DFT results

* Nb4Ru4CN3 (P-1): rMS-RPBEl D(E) averaged from about 0.4 eV below to about 0.4 eV above EF 0.580 states/eV per atom